At the r2SCAN+rVV10 level, C4H12F4O2Se2Pb2 in P-1, No. 2 (P = 4.5 GPa) shows a mh* (harmonic average over directions) of 3.954 m_0.

According to DFT-PBEsol, Cl5 Mo1 Na2 O1 in I4mm, No. 107 has a mh* (harmonic average over directions) of 1.814 m_0 and a largest atomic spin magnetic moment of 0.824 Bohr magnetons.

According to PBEsol+D3(BJ), cristobalite-type germanium dioxide in P41212, No. 92 has a mh* (harmonic average over directions) of 2.441 m_0.

According to DFT-PBEsol, Mg2 Pb2 S1 Se3 in P4mm, No. 99 has a mh* (harmonic average over directions) of 0.319 m_0.